First-principles data

We ran r²SCAN+D3(BJ) on C4H4BI3N2 in P-1 and found that its mass density is 3.251 g/cc, its mean distance to the closest neighbouring atom is 1.403 Å, its a-axis length is 6.831 Å, its lattice parameter b is 9.001 Å, its c-axis length is 9.098 Å and its B-site bond distance averaged over the first neighbor shell is 1.586 Å.
We ran r²SCAN+rVV10 on trigonal TiZrTaSe$_6$ in No. 156 and found that its mass density is 6.322 g/cc, its mean distance to the closest neighbouring atom is 2.612 Å, its a-axis length is 3.609 Å, its c-axis length is 18.48 Å and its mean bond length between the Zr site and its 6 nearest neighbours is 2.657 Å.
We ran DFT-PBEsol on tetragonal Nb$_4$CrFe$_3$ in No. 123 and found that its mass density is 8.762 g/cc, its mean distance to the closest neighbouring atom is 2.624 Å, its a-axis length is 3.040 Å, its c-axis length is 12.12 Å and its mean bond length between the Nb site and its 8 nearest neighbours is 2.630 Å.
When tetragonal bismuth orthoniobate in No. 141 is calculated with DFT-r2SCAN, the mass density is 6.454 g/cc, the mean distance to the closest neighbouring atom is 1.935 Å, the a-axis length is 7.443 Å, the c-axis length is 6.797 Å and the mean bond length between the Nb site and its 4 nearest neighbours is 1.848 Å. Measurements on BiNbO4 (phase not stated) find a density of 7.297 g/cm³ (from XRD lattice parameters).
We ran DFT-r2SCAN on monoclinic ZnVO$_3$ in No. 15 (spins alternating (001) planes) and found that its mass density is 5.060 g/cc and its mean distance to the closest neighbouring atom is 1.866 Å.
When orthorhombic NaMg$_2$InSe$_4$ in No. 40 is calculated with DFT-PBEsol, the mass density is 3.716 g/cc, the mean distance to the closest neighbouring atom is 2.581 Å, the a-axis length is 8.555 Å, the lattice parameter b is 8.556 Å and the c-axis length is 12.27 Å.
We ran r²SCAN+rVV10 on trigonal cobaltous chloride in No. 164 and found that its mass density is 3.544 g/cc, its mean distance to the closest neighbouring atom is 2.426 Å, its a-axis length is 3.519 Å, its c-axis length is 5.672 Å and its d$_{min}$(Co–any atom) is 2.426 Å. Experimentally, CoCl2 (hexagonal, R-3m) has a density of 3.356 g/cm³ (298 K).
We ran DFT-r2SCAN on orthorhombic CdSn$_2$Se$_3$ in No. 71 and found that its mass density is 6.251 g/cc, its mean distance to the closest neighbouring atom is 2.892 Å, its a-axis length is 4.177 Å, its lattice parameter b is 5.985 Å, its c-axis length is 12.47 Å and its mean bond length between the Cd site and its 6 nearest neighbours is 2.897 Å.
We ran DFT-r2SCAN on CrB3 in R-3m and found that its mass density is 4.740 g/cc, its mean distance to the closest neighbouring atom is 1.803 Å, its a-axis length is 2.916 Å, its c-axis length is 24.09 Å and its mean bond length between the Cr site and its 10 nearest neighbours is 2.184 Å.
When Mg3Be2Se4Te in R3m is calculated with DFT-PBEsol, the mass density is 3.794 g/cc, the mean distance to the closest neighbouring atom is 2.424 Å, the a-axis length is 3.995 Å, the c-axis length is 50.76 Å and the mean bond length between the Mg site and its 4 nearest neighbours is 2.566 Å.
When orthorhombic Pb$_4$GaTaO$_8$ in No. 65 is calculated with DFT-r2SCAN, the mass density is 9.970 g/cc, the mean distance to the closest neighbouring atom is 2.136 Å, the a-axis length is 5.572 Å, the lattice parameter b is 12.96 Å, the c-axis length is 5.567 Å and the mean bond length between the Pb site and its 9 nearest neighbours is 2.749 Å.
We ran DFT-r2SCAN on tetragonal YCoNiAs$_2$ in No. 129 and found that its mass density is 7.588 g/cc, its mean distance to the closest neighbouring atom is 2.484 Å, its a-axis length is 4.097 Å, its c-axis length is 9.291 Å and its mean bond length between the Y site and its 18 nearest neighbours is 3.151 Å.
We ran DFT-PBEsol on tetragonal tungsten(IV) oxide in No. 141 and found that its mass density is 11.16 g/cc, its mean distance to the closest neighbouring atom is 1.983 Å, its a-axis length is 3.964 Å, its c-axis length is 8.173 Å and its d$_{min}$(W–any atom) is 1.983 Å. Experimentally, WO2 (P21/c) has a density of 10.8 g/cm³.
When MgPb3Se2Te2 in Cmm2 is calculated with DFT-r2SCAN, the mass density is 6.955 g/cc, the mean distance to the closest neighbouring atom is 2.831 Å, the a-axis length is 8.906 Å, the lattice parameter b is 12.12 Å, the c-axis length is 4.687 Å and the mean bond length between the Pb site and its 4 nearest neighbours is 3.125 Å.
We ran DFT-HSE06 on triclinic AgGa$_3$AsPSe$_2$ in No. 1 and found that its mass density is 5.179 g/cc, its mean distance to the closest neighbouring atom is 2.435 Å, its a-axis length is 5.582 Å, its lattice parameter b is 8.837 Å and its c-axis length is 11.94 Å.
When La2As4O8BrCl in I4/mmm is calculated with DFT-r2SCAN, the mass density is 5.559 g/cc, the mean distance to the closest neighbouring atom is 2.256 Å, the a-axis length is 5.251 Å, the c-axis length is 17.78 Å and the mean bond length between the As site and its 4 nearest neighbours is 2.053 Å.
When tetragonal ordered CaSn$_{0.5}$Si$_{0.5}$P$_2$ in No. 82 is calculated with DFT-HSE06, the mass density is 3.022 g/cc, the mean distance to the closest neighbouring atom is 2.427 Å, the a-axis length is 6.706 Å, the c-axis length is 8.575 Å and the mean bond length between the Ca site and its 4 nearest neighbours is 2.889 Å.
When Mg2Be3Se4Te in Imm2 is calculated with DFT-HSE06, the mass density is 4.006 g/cc, the mean distance to the closest neighbouring atom is 2.372 Å, the a-axis length is 3.866 Å, the lattice parameter b is 3.895 Å, the c-axis length is 28.58 Å and the mean bond length between the Be site and its 4 nearest neighbours is 2.310 Å.
We ran DFT-r2SCAN on Mg2Cd2S3Se in P4/mmm and found that its mass density is 4.698 g/cc, its mean distance to the closest neighbouring atom is 2.703 Å, its a-axis length is 5.407 Å, its c-axis length is 5.424 Å and its mean bond length between the Mg site and its 6 nearest neighbours is 2.706 Å.
When orthorhombic PbZn$_2$STe$_2$ in No. 44 is calculated with DFT-r2SCAN, the mass density is 5.675 g/cc, the mean distance to the closest neighbouring atom is 2.598 Å, the a-axis length is 4.216 Å, the lattice parameter b is 4.455 Å, the c-axis length is 19.48 Å and the mean bond length between the Zn site and its 4 nearest neighbours is 2.592 Å.
When tetragonal ordered NbMo$_{0.5}$W$_{0.5}$S$_5$ in No. 115 is calculated with DFT-r2SCAN, the mass density is 3.614 g/cc, the mean distance to the closest neighbouring atom is 2.189 Å, the a-axis length is 8.348 Å, the c-axis length is 5.184 Å and the S-site bond distance averaged over the first neighbor shell is 2.305 Å.
When orthorhombic aluminum orthoniobate in No. 63 is calculated with DFT-r2SCAN, the mass density is 4.335 g/cc, the mean distance to the closest neighbouring atom is 1.850 Å, the a-axis length is 5.640 Å, the lattice parameter b is 8.564 Å, the c-axis length is 5.833 Å and the mean bond length between the Nb site and its 4 nearest neighbours is 1.859 Å.
We ran DFT-PBEsol on monoclinic Sn$_2$BiInSe$_2$S$_3$ in No. 8 and found that its mass density is 5.790 g/cc, its mean distance to the closest neighbouring atom is 2.686 Å, its a-axis length is 12.70 Å, its lattice parameter b is 5.731 Å, its c-axis length is 8.942 Å and its conventional unit cell angle β is 134.1 °.
We ran DFT-r2SCAN on rhombohedral ordered Ba$_{0.5}$SrCa$_{0.5}$SnTiO$_6$ in No. 160 and found that its mass density is 5.676 g/cc, its mean distance to the closest neighbouring atom is 2.117 Å, its a-axis length is 5.651 Å, its c-axis length is 27.86 Å and its mean bond length between the Sn site and its 6 nearest neighbours is 2.036 Å.